germanium-I was studied in r²SCAN, where its lattice constant a equals 5.673 Å, its density equals 5.283 g/cm³, its mean distance to the nearest neighbour equals 2.457 Å and its shortest distance between two atoms other than H equals 2.457 Å. In experiments on Ge (Fd-3m), a = 5.657 Å (diamond) and the density is 5.323 g/cm³ (cubic, 298 K). Within r²SCAN, Mg3GaAlO6 in R3m, no. 160 is found to have a lattice constant a of 3.178 Å and a lattice constant c of 40.70 Å.